Within mBEEF, Hg2PbTe3 [P-3m1] is found to have an electronic DOS in a window of about ±0.2 eV centered on the Fermi energy of 0.336 states/eV per atom.
Within DFT (LDA), Hg2SSe [Pmmn] (remark: doubtful) is found to have an electronic DOS in a window of about ±0.2 eV centered on the Fermi energy of 0.473 states/eV per atom.
Within DFT (PBEsol), Cu2Pt3 [R-3m] is found to have an electronic DOS in a window of about ±0.2 eV centered on the Fermi energy of 0.826 states/eV per atom.
CRu [Immm] was studied in DFT (PBEsol), where its electronic DOS in a window of about ±0.2 eV centered on the Fermi energy equals 0.486 states/eV per atom and its average band velocity magnitude at EF equals 4.555 10⁵ m/s.
CoGe2NiPd2 [P-4m2] was studied in SG4, where its electronic DOS in a window of about ±0.2 eV centered on the Fermi energy equals 0.433 states/eV per atom.
WNb4 [C2/m] was studied in DFT (r2SCAN), where its electronic DOS in a window of about ±0.2 eV centered on the Fermi energy equals 1.128 states/eV per atom.
Within DFT (r2SCAN), Ni2CoTaO6 [R3] (remark: doubtful: the run may have ended in a false, metastable or unconverged electronic or spin state) is found to have an electronic DOS in a window of about ±0.2 eV centered on the Fermi energy of 0.416 states/eV per atom and a degree of spin polarisation around EF of -96.65 %.
Within DFT (r2SCAN), GaRuU [P-62m] (+2.25% [0001] uniaxial strain, lateral dimensions fixed) is found to have an electronic DOS in a window of about ±0.2 eV centered on the Fermi energy of 1.077 states/eV per atom, a degree of spin polarisation around EF of 31.71 % and a largest local magnetic moment (spin contribution) of 2.023 μ_B.